DFT results

We ran r2SCAN+rVV10 on the reaction Si-N + HBr → Si-Br + H-N of one molecule with one Si-N bond in amorphous hydrogenated silicon-rich nitride (SiN:H) with 13 atomic percent hydrogen (simulation cell Si52N56H16) (at one 1.78 Å bond picked for a low transition state, with the attacked Si bonded to 3 N and 1 Si, and the leaving N to 3 Si at angles of 103° and 113° to the bond, with the molecule beside it, before it reacts) (remark: the glass is a bond-switching model) and found that its separation between the Si under attack and the departing N is 1.79 Å, its distance between the attacked Si and the Br of the molecule is 3.66 Å, its separation of the migrating hydrogen from the molecule-derived bromine is 1.46 Å and its separation between the departing nitrogen and the hydrogen being transferred is 2.02 Å.
We ran r2SCAN on HSE06 geometries on aluminum-site germanium complexed with aluminum-site zirconium in aluminum nitride (AlN) (charge -1, spin 1/2, about Cs symmetry, nucleus: Ge with 3 N at 1.98 to 2.00 Å and 1 Zr at 2.60 Å, part of the defect, 2.6 Å from the atom with the most spin) and found that its germanium-73 quadrupole coupling constant (QCC) is 63.6 MHz and its Voronoi spin population of the atom is 0.129 electrons.